ordered Mg₀.₈Zn₀.₂Se₀.₂Te₀.₈ [R3m] by AM05 → hole effective mass (harmonic mean over directions) 0.385 m0
BaSrCdP2 [Cmc21] by r²SCAN → hole effective mass (harmonic mean over directions) 0.379 m0
strontium orthovanadate [C2], under biaxial strain of +1.6% in the (001) plane, other dimensions fixed by GGA-PBEsol (remark: doubtful) → hole effective mass (harmonic mean over directions) 2.912 m0
InGa6P7 [R3] by GGA-PBEsol → hole effective mass (harmonic mean over directions) 0.198 m0
C₆H₄BBrO₂ [C2/c] by TASK (remark: doubtful) → hole effective mass (harmonic mean over directions) 3.319 m0
Ca₂SiTe₄ [P2₁/m] by r²SCAN → hole effective mass (harmonic mean over directions) 0.428 m0
CS2 [Cmce], at 2 GPa by mBJ (remark: doubtful) → hole effective mass (harmonic mean over directions) 1.232 m0
Y3ScO6 [R-3] by r²SCAN (remark: doubtful) → hole effective mass (harmonic mean over directions) 1.555 m0
B₅AlN₄As₂ [R3] by DFT-LDA → hole effective mass (harmonic mean over directions) 0.446 m0
Ba₃ZrTi₂O₉ [Amm2], under an applied pressure of 6 GPa by r2SCAN+rVV10 (remark: doubtful) → hole effective mass (harmonic mean over directions) 1.377 m0
HfSn₄Se₁₀ [P3̄m1] by r2SCAN+D3(BJ) → hole effective mass (harmonic mean over directions) 0.318 m0
potassium niobate [Pm3̄m] by HSE (remark: doubtful) → hole effective mass (harmonic mean over directions) 1.383 m0
C10H10Cl2CdN6O2 [P-1] by DFT-LDA (remark: doubtful) → hole effective mass (harmonic mean over directions) 2.363 m0
scheelite-type LuVO4 [I41/a], -2.4% biaxial strain in the (110) plane by GGA-PBEsol (remark: doubtful) → hole effective mass (harmonic mean over directions) 1.765 m0
SrTaCl₇ [P2₁/m] by GGA-PBEsol → hole effective mass (harmonic mean over directions) 1.752 m0
In₂Al₄As₅Sb [P3m1], (0001)-plane biaxial strain: +1% by rSCAN → hole effective mass (harmonic mean over directions) 0.255 m0, E_strain 2.237 meV atom⁻¹, avg. in-plane stress (+ = tension) 1.411 GPa
Fe₂BiNbO₆ [R3] by HLE17 (remark: doubtful) → hole effective mass (harmonic mean over directions) 5.483 m0
NaAgTa2N4 [P1], at 8 GPa by GGA-PBEsol → hole effective mass (harmonic mean over directions) 1.213 m0
SnZnS₂ [P6₃mc], keeping the SnZnSe₂ lattice by rev-vdW-DF2 → hole effective mass (harmonic mean over directions) 0.750 m0
Ca₃YNP₂ [Immm] by TASK → hole effective mass (harmonic mean over directions) 0.344 m0
C2H8N4O3 [P21/c], at 1 GPa by TASK (remark: doubtful) → hole effective mass (harmonic mean over directions) 4.035 m0
Mg₄Nb₂O₉ [P321], P321 site ordering, fraction of unlike pairs = 50% by r²SCAN → hole effective mass (harmonic mean over directions) 1.625 m0, energy relative to the ordered P3̄c1 structure 148.3 meV atom⁻¹
ordered Mg₀.₂₅Zn₀.₇₅S₀.₂₅Te₀.₇₅ [Amm2], uniaxial strain ε = +2% along [100] by GGA-PBEsol → hole effective mass (harmonic mean over directions) 0.298 m0, E_strain 1.717 meV atom⁻¹, uniaxial stress (tension positive) 1.063 GPa
cinnabar (mercury sulfide) [P3₂21], under an applied pressure of 1 GPa by DFT-LDA → hole effective mass (harmonic mean over directions) 0.451 m0